First-principles data

* tetragonal RbCsCl₂ (P4/mmm, No. 123): PW91 (remark: doubtful: it includes the strain energy of another functional's geometry) CsCl–RbCl mixing energy (Fm-3m endmembers as reference) 10.16 meV atom⁻¹
* Cs3RbCl4 (Pm-3m): PW91 (remark: doubtful: it includes the strain energy of another functional's geometry) CsCl–RbCl mixing energy (Fm-3m endmembers as reference) 6.867 meV atom⁻¹